DFT results

- GeO2Ti2, atomically thin sheet, fixed Ta2GeO2 cell: DFT-PBEsol electron work function 5.4 eV
- MoSSe, sheet: DFT-PBE (remark: doubtful) electron work function 5.0 eV
- MoSe6TaZr, atomically thin sheet: DFT-r2SCAN (remark: doubtful) electron work function 5.2 eV
- HfTe2, sheet: DFT-PBEsol electron work function 4.8 eV
- FeSe (iron monoselenide), atomically thin sheet: DFT-PBE (remark: doubtful) electron work function 4.4 eV
- Ga2SeTe2, atomically thin sheet, fixed Sb2SeTe2 cell: DFT-PBEsol electron work function 5.4 eV
- TaZrTiS6, sheet: DFT-r2SCAN electron work function 5.5 eV
- CoO2 (cobalt(IV) oxide), atomically thin sheet: WC electron work function 7.8 eV